Computed values

According to r²SCAN, the (20-1) surface of Al2Cu2S3Se (space group C2, no. 5) (top layer Cu, then S, from the bulk band edges) has a CBM depth below vacuum of 3.34 eV. According to r2SCAN+U, the (100) surface of manganese metasilicate clinopyroxene (top layer a half-occupied layer of Mn, then 2 O, from the bulk band edges) has a CBM depth below vacuum of 0.68 eV. According to r²SCAN, the (100) surface of AlCu2InS3Se (space group P1, no. 1) (top layer Cu, then S, from the bulk band edges) has a CBM depth below vacuum of 4.33 eV. At the HSE06 level, the (101) surface of As2OSr4 (space group I4/mmm, no. 139) (top layer Sr, then As, from the bulk band edges) shows a CBM depth below vacuum of 1.02 eV. According to r²SCAN, the (10-2) surface of BaF5Pd (space group C2/c, no. 15) (top layer 2 F, then BaPdF, from the bulk band edges) has a CBM depth below vacuum of 4.96 eV. At the r²SCAN level, the (101) surface of barium monoaluminate (BaAl2O4) (space group P2_12_12_1, no. 19) (top layer O, then 2 Al, from the bulk band edges) shows a CBM depth below vacuum of 2.21 eV. At the HSE06 level, the (100) surface of N3WY (space group P2_1/m, no. 11) (top layer N, then Y, from the bulk band edges) shows a CBM depth below vacuum of 3.11 eV. At the r²SCAN level, the (10-10) surface of La6MnSn2S14 (space group P3) (ending in S over S, La, SnS, S, La and S, from the bulk band edges) shows a CBM depth below vacuum of 3.63 eV. At the HSE06 level, the (102) surface of Ag2BGaSe4 (space group I-4, no. 82) (top layer Se, then Ag2GaBSe, from the bulk band edges) shows a CBM depth below vacuum of 4.10 eV. According to r2SCAN+rVV10, the (001) surface of meyerhofferite (CaB3O3(OH)5·H2O) (top layer H, then H and O3H2, from the bulk band edges) has a CBM depth below vacuum of 0.71 eV. According to r²SCAN, the (001) surface of X2 phase yttrium monosilicate (top layer Y, then O and O, from the bulk band edges) has a CBM depth below vacuum of 0.40 eV. At the HSE06 level, the (001) surface of AlCu4Ga3Se8 (space group P1, no. 1) (top layer Se, then Ga, Se and Al, from the bulk band edges) shows a CBM depth below vacuum of 4.18 eV. At the r²SCAN level, the (100) surface of Al2Ba2CaF14Mg (space group C2/c, no. 15) (top layer F, then Ba, from the bulk band edges) shows a CBM depth below vacuum of -0.53 eV. According to HSE06, the (100) surface of MgHf2O5 (space group Cmcm) (ending in MgHf2O5 over MgHf2O5, from the bulk band edges) has a CBM depth below vacuum of 0.78 eV. According to r²SCAN, the (201) surface of CdCu2S2Se2Si (space group C2, no. 5) (top layer Cu, then Se, from the bulk band edges) has a CBM depth below vacuum of 4.09 eV. At the r²SCAN level, the (010) surface of BiCuPtS3 (space group P212121) (ending in BiCuPtS3 over BiCuPtS3, from the bulk band edges) shows a CBM depth below vacuum of 4.57 eV. At the HSE06 level, the (001) surface of CaLa2O4 (space group Pnma, no. 62) (top layer O, then O and Ca, from the bulk band edges) shows a CBM depth below vacuum of 1.48 eV. According to HSE06, the (20-1) surface of LaO6Y3 (space group C2, no. 5) (top layer YO3, then 2 La, from the bulk band edges) has a CBM depth below vacuum of 0.07 eV. At the r2SCAN+rVV10 level, the (10-1) surface of BaSeF (space group C2/m) (ending in Ba over Se, from the bulk band edges) shows a CBM depth below vacuum of 2.07 eV. At the r²SCAN level, the (11-1) surface of As3Be2PSi2 (space group C2, no. 5) (top layer BeSiAsP, then SiAs, from the bulk band edges) shows a CBM depth below vacuum of 4.22 eV. According to r2SCAN+rVV10, the (114) surface of AgAl3As2Te2 (space group P-4m2) (ending in AlAsTe over AgAl, from the bulk band edges) has a CBM depth below vacuum of 3.86 eV. According to HSE06, the (110) surface of CaReO4Cl·2H2O (space group Cmcm, no. 63) (top layer Ca, then O, from the bulk band edges) has a CBM depth below vacuum of 2.81 eV. At the r²SCAN level, the (001) surface of Cu2FeSe4Si (space group I-42m, no. 121) (top layer a half-occupied layer of Cu, then 2 Se, from the bulk band edges) shows a CBM depth below vacuum of 4.18 eV. At the HSE06 level, the (001) surface of sillimanite (Al2O5Si) (space group Pnma, no. 62) (top layer AlSiO2, then 2 O, from the bulk band edges) shows a CBM depth below vacuum of 2.64 eV. At the HSE06 level, the (001) surface of Ca2NiO6Pt (space group C2/m, no. 12) (top layer a half-occupied layer of Ni, then O, from the bulk band edges) shows a CBM depth below vacuum of 4.79 eV. At the r²SCAN level, the (110) surface of Cr2GaNaO8 (space group C2/m, no. 12) (top layer a half-occupied layer of O, then Cr, a half-occupied layer of O and 2 O, from the bulk band edges) shows a CBM depth below vacuum of 7.06 eV. At the r²SCAN level, the (0001) surface of CaIr2P2 (space group P3221) (ending in Ir over P, from the bulk band edges) shows a CBM depth below vacuum of 4.10 eV. At the r²SCAN level, the (110) surface of O11P4Sn (space group Cmce, no. 64) (top layer O (out of PO2), then PO (out of PO2) and PO2, from the bulk band edges) shows a CBM depth below vacuum of 2.92 eV. At the r²SCAN level, the (130) surface of post-perovskite CaO3Pt (top layer CaO, then 2 O, from the bulk band edges) shows a CBM depth below vacuum of 2.67 eV. According to r²SCAN, the (111) surface of AlBa2O6Sb (space group Fm-3m, no. 225) (top layer a half-occupied layer of Al, then BaO3, from the bulk band edges) has a CBM depth below vacuum of 2.18 eV. At the r²SCAN level, the (112) surface of BaFGaO4Sr2 (space group I4/mcm, no. 140) (top layer a half-occupied layer of Ba2Sr2O2, then 2 O, from the bulk band edges) shows a CBM depth below vacuum of -1.53 eV. According to HSE06, the (001) surface of As4Ga2SiZn (space group I-42m, no. 121) (top layer a half-occupied layer of Ga, then 2 As, from the bulk band edges) has a CBM depth below vacuum of 3.28 eV.